{"formula": "bare Mo(110)", "case": "Ta atom (bonded to 4 N, and to Mo of the surface) of intact adsorbed Ta(NtBu)(NEt2)3, coverage 0.65 per nm²", "xc": "r2SCAN on r2SCAN+rVV10 geometries", "ground-state Bader charge of Ta [e]": 1.77, "QTAIM charge of Ta in the presence of the core hole, including the hole's charge [e]": 1.25, "number of electrons gained by the adsorbate on core-hole formation from Bader analysis, which overestimates the charge transfer": 1.22}
{"formula": "atomic oxygen adsorbed on rhodium (211) with carbon preadsorbed at 5.6 atoms/nm²", "case": "A = 1.07 nm²", "xc": "optB88-vdW//rev-vdW-DF2", "remark": "the same calculation in rev-vdW-DF2 missed its lab check on clean surfaces; the surface itself rearranges; the layer has a lower arrangement that the search missed", "formation energy w.r.t. H2O(g) + H2(g) [eV]": 0.16, "adsorption energy penalty vs. the clean surface (positive = weaker binding) [eV]": 0.12}